Computed values

According to AM05, D022 titanium trialuminide [I4/mmm, No. 139] has a density of states within about 0.4 eV of the Fermi energy of 0.436 states/eV per atom. According to PBEsol, the (100) surface of Ga3P2As [Imm2] (7.8 Å film) has a surface formation energy of 0.80 J/m².